DFT results

Crystal  Case  Functional  Remark  Result
amorphous Si3N4 with 4.3 NH2 and 4.3 NH per 100 Å² of surface  reaction [C2H3O2]* + Mo(NtBu)2(NMe2)2 → NMe2* + [C2H3O2]Mo(NtBu)2(NMe2) (Mo(NtBu)2(NMe2)2 = bis(tert-butylimido)bis(dimethylamido)molybdenum) at a full inhibitor layer of acetic acid (bound by AcOH + NH2* → C2H3O2* + NH3; 4.3 per nm²), 1.16 nm² cell, gas at 10 Pa  transition-state theory on r²SCAN+rVV10  not checked against measurements; an unconfirmed saddle; crowded by its periodic images; its edge-sharing tetrahedra may be unusually reactive; one patch of a glass that a learned potential made; other bonds change too; the slab has a lower form; with estimated vibrations  log10 of the prefactor of the reaction from the adsorbed state in s⁻¹ (250 °C) 10.7; log10 of the rate constant of the reaction from the adsorbed state in s⁻¹ (250 °C) -11.4
bare W(110) slab  reaction Mo(NtBu)2(NMe2)2 → Mo(NtBu)2(NMe2)* + NMe2* (Mo(NtBu)2(NMe2)2 = bis(tert-butylimido)bis(dimethylamido)molybdenum) at a full inhibitor layer of acetylacetone (enol) (bound by Hacac → C5H7O2* + ½ H2; 2.7 per nm²), 1.48 nm² cell, gas at 10 Pa  transition-state theory on r²SCAN+rVV10  not checked against measurements; from a constrained structure, not a true saddle; with estimated vibrations  log10 of the prefactor of the reaction from the adsorbed state in s⁻¹ (250 °C) 9.3; log10 of the rate constant of the reaction from the adsorbed state in s⁻¹ (250 °C) -30.5
bare Ru(0001)  reaction [C5H7O2]* + RuCpEt(CO)2 → [C5H7O2]Ru(C5H5)Et(CO)* + CO (RuCpEt(CO)2 = dicarbonyl(cyclopentadienyl)(ethyl)ruthenium) at a full inhibitor layer of acetylacetone (enol) (bound by Hacac → C5H7O2* + ½ H2; 2.5 per nm²), less one molecule per cell,, 1.57 nm² cell, gas at 10 Pa  transition-state theory on r²SCAN+rVV10  not checked against measurements; from a constrained structure, not a true saddle; with estimated vibrations  log10 of the prefactor of the reaction from the adsorbed state in s⁻¹ (250 °C) 11.0; log10 of the rate constant of the reaction from the adsorbed state in s⁻¹ (250 °C) 2.6
OH-terminated amorphous SiO2 (4.1 OH nm⁻²)  reaction O-H* + MoOCl4 → O-MoCl4(OH)*, 1.45 nm² cell, gas at 10 Pa  transition-state theory on r²SCAN+rVV10  this method missed its lab check on sticking probabilities; one patch of a glass that a learned potential made; the slab has a lower form; with estimated vibrations  log10 of the prefactor of the reaction from the adsorbed state in s⁻¹ (250 °C) 12.3; log10 of the rate constant of the reaction from the adsorbed state in s⁻¹ (250 °C) 5.8
OH-terminated amorphous HfO2 (6.7 OH nm⁻²)  reaction O-H* + HfCp2Me2 → O-Hf(C5H5)Me2* + CpH (HfCp2Me2 = bis(cyclopentadienyl)dimethylhafnium), 1.19 nm² cell, gas at 10 Pa  transition-state theory on r²SCAN+rVV10  this method missed its lab check on sticking probabilities; one patch of a glass that a learned potential made; with estimated vibrations  log10 of the prefactor of the reaction from the adsorbed state in s⁻¹ (250 °C) 11.3; log10 of the rate constant of the reaction from the adsorbed state in s⁻¹ (250 °C) 0.0
bare Cu(111) slab  reaction Hf(NMe2)4 → Hf(NMe2)3* + NMe2* (Hf(NMe2)4 = tetrakis(dimethylamido)hafnium) at a full inhibitor layer of pyridine (bound by pyridine → C5H4N* + ½ H2; 4.7 per nm²), less one molecule per cell,, 1.48 nm² cell, gas at 10 Pa  transition-state theory on r²SCAN+rVV10  not checked against measurements; from a constrained structure, not a true saddle; the inhibitors move aside, over an unknown barrier; with estimated vibrations  log10 of the prefactor of the reaction from the adsorbed state in s⁻¹ (250 °C) 9.9; log10 of the rate constant of the reaction from the adsorbed state in s⁻¹ (250 °C) -18.0
bare Mo(110) slab  reaction MoO2Cl2 → MoO2Cl* + Cl* at a full inhibitor layer of butanoic acid (bound by nPrCOOH → C4H7O* + O* + ½ H2; 3.9 per nm²), 1.54 nm² cell, gas at 10 Pa  transition-state theory on r²SCAN+rVV10  not checked against measurements; a lower path may exist; from a constrained structure, not a true saddle; the inhibitors move aside, over an unknown barrier; the top may be a constrained point on the way into the layer; with estimated vibrations  log10 of the prefactor of the reaction from the adsorbed state in s⁻¹ (400 °C) 13.9; log10 of the rate constant of the reaction from the adsorbed state in s⁻¹ (400 °C) 5.6
OH-terminated amorphous Al2O3 (7.2 OH nm⁻²)  reaction [C5H9O2]* + MoO2Cl2 → Cl* + [C5H9O2]MoO2Cl at a full inhibitor layer of pivalic acid (bound by tBuCOOH + OH* → C5H9O2* + H2O; 3.6 per nm²), less one molecule per cell,, 1.11 nm² cell, gas at 10 Pa  transition-state theory on r²SCAN+rVV10  not checked against measurements; from a constrained structure, not a true saddle; one patch of a glass that a learned potential made; the products lie above the transition state; the slab has a lower form; with estimated vibrations  log10 of the prefactor of the reaction from the adsorbed state in s⁻¹ (400 °C) 13.2; log10 of the rate constant of the reaction from the adsorbed state in s⁻¹ (400 °C) -2.3
OH-terminated amorphous Ta2O5 (4.7 OH nm⁻²)  reaction [C5H7O2]* + Hf(NMe2)4 → NMe2* + [C5H7O2]Hf(NMe2)3* (Hf(NMe2)4 = tetrakis(dimethylamido)hafnium) at a full inhibitor layer of acetylacetone (enol) (bound by Hacac + OH* → C5H7O2* + H2O; 3.1 per nm²), 1.27 nm² cell, gas at 10 Pa  transition-state theory on r²SCAN+rVV10  not checked against measurements; an unconfirmed saddle; one patch of a glass that a learned potential made; the slab has a lower form; with estimated vibrations  log10 of the prefactor of the reaction from the adsorbed state in s⁻¹ (250 °C) 8.5; log10 of the rate constant of the reaction from the adsorbed state in s⁻¹ (250 °C) -8.6